Computed values

Crystal	System	Theory	Remark	Result
the reaction Al(CH3)Cl2* → Al(CH3)Cl* + Cl* on Rh(111)	-	r²SCAN+rVV10//rev-vdW-DF2	this method puts whole depositions too far uphill; the slab's lower magnetic state isn't used	energy change of the surface reaction, each species adsorbed on its own -0.23 eV
amorphous HfO2 with 6.7×10¹⁴ OH/cm²	reaction O-H* + MoO2Cl2 → O-MoO2Cl* + HCl at a full inhibitor layer of trimethoxy(propyl)silane (bound by Si(nPr)(OMe)3 + H* → SiC5H13O2* + CH4O; 2.5 per nm²), 1.19 nm² cell	optB88-vdW//r²SCAN+rVV10	not checked against measurements; one patch of a glass that a learned potential made; other bonds change too	ΔE, separated reactants → separated products 0.06 eV
Si(111) with one F on each top Si atom	etch step (*Si)3SiF + CF3(g) → (*Si)2SiF(CF3) + *Si• (CF3• breaking the Si-Si back bond), 1.15 nm² cell	r²SCAN+rVV10	not checked against measurements; its electronic state is in doubt	reaction energy with the separated reactants as the zero of energy -0.14 eV
amorphous Ta2O5 with 4.7 OH per nm²	reaction HfCp2Me2 → Hf(C5H5)2Me* + Me* (HfCp2Me2 = bis(cyclopentadienyl)dimethylhafnium), 1.27 nm² cell	HSE06-D3(BJ)//r²SCAN+rVV10	not checked against measurements; one patch of a glass that a learned potential made; the slab has a lower form	reaction energy before product desorption, relative to the separated reactants -1.74 eV
methylated amorphous SiO2 (a model of SiOCH), with 2.8 Si-CH3 and 1.4 OH per nm², carrying the product of O-H* + Ru(dmbd)(CO)3 → O-Ru(CO)3(dmbd·H)*	reaction Ru(CO)3(dmbd·H)* + H2 → RuH(CO)3* + dmbd·H2, 1.45 nm² cell	HSE06-D3(BJ)//r²SCAN+rVV10	not checked against measurements; one patch of a glass that a learned potential made; the slab may have a lower form	reaction energy before product desorption, relative to the separated reactants -0.09 eV; ΔE, separated reactants → separated products 0.66 eV; desorption energy of the gaseous by-product 0.74 eV
decomposition of surface-bound WO2I2 to surface-bound WO2I and iodine adatom on W(110)	-	optB88-vdW//rev-vdW-DF2	this method puts whole depositions too far uphill	energy change of the surface reaction, each species adsorbed on its own 0.01 eV
the reaction SiHBr3* → SiHBr2* + Br* on Si-terminated C49-TiSi2(021) (axes a < c < b)	-	optB88-vdW//rev-vdW-DF2	not checked against measurements	energy change of the surface reaction, each species adsorbed on its own -1.31 eV
amorphous Si28B24N54C8H10 cell representing SiBCN with 8 at.% H	reaction Si-N + NH3 → Si-NH2 + H-N of one molecule with one Si-N bond, at one 1.84 Å bond picked for a low transition state and for a low product, with the attacked Si bonded to 4 N, and the leaving N to 3 Si at angles of 108° and 129° to the bond	r²SCAN on r²SCAN+rVV10 geometries	the same calculation in r2SCAN+rVV10 missed its lab check on reaction energies; the glass is a bond-switching model; this glass's gap and easiest reactions may be those of defects	reaction energy relative to the gas-phase molecule and the pristine glass (negative = exothermic) -1.48 eV
HCN(ads) → CH(ads) + N(ads) on Si-terminated tetragonal WSi2(112)	-	RPBE//rev-vdW-DF2	not checked against measurements; the surface itself rearranges	energy change of the surface reaction, each species adsorbed on its own -0.98 eV
clean TiN (100) facet	reaction H2 → H* + H* (with one H going to the surface's N), 1.16 nm² cell	r²SCAN+rVV10	not checked against measurements	reaction energy before product desorption, relative to the separated reactants 0.59 eV
reaction Co(cyclo[CCHCHCHCH])(Cp)* → Co(Cp)* + cyclo[CCHCHCHCH]* on Co/Si-terminated CoSi(100)	-	rev-vdW-DF2	this method puts whole depositions too far uphill	energy change of the surface reaction, each species adsorbed on its own -0.30 eV
reaction Ru(dmbd)* → Ru(CH3C(CH2)C(CH2)CH2)* + H* on Ru/Si-terminated CsCl-type RuSi(110)	dmbd: 2,3-dimethylbutadiene	rev-vdW-DF2	this method puts whole depositions too far uphill	energy change of the surface reaction, each species adsorbed on its own 0.38 eV
the reaction Ir(cod)* → Ir* + cod* on Si-terminated IrSi(011) (axes b < a < c)	cod: 1,5-cyclooctadiene	RPBE//rev-vdW-DF2	this method puts whole depositions too far uphill	energy change of the surface reaction, each species adsorbed on its own 1.81 eV
F-covered Au(111) (7.7 F atoms per nm² on the terrace)	etch step *AuF2 + *F → AuF3(g) (the Au is an adatom, and takes F from the terrace), 1.16 nm² cell	r²SCAN+rVV10	not checked against measurements	E_rxn to the isolated products 2.35 eV; ΔE_rxn (to adsorbed products) 0.35 eV; product desorption energy 2.00 eV; ΔE_reaction (product adsorbed, most stable form found) 0.15 eV; product desorption energy from the most stable adsorption geometry found 2.19 eV
decomposition of surface-bound CH3CH(CH2)OH to surface-bound CH3C(CH2)OH and hydrogen adatom on Ir(111)	-	rev-vdW-DF2	not checked against measurements	energy change of the surface reaction, each species adsorbed on its own -0.29 eV
the reaction RuH2(PF3)* → RuH2* + PF3* on Al-terminated RuAl(100)	-	optB88-vdW//rev-vdW-DF2	this method puts whole depositions too far uphill; an adsorbate has partly split	energy change of the surface reaction, each species adsorbed on its own 0.11 eV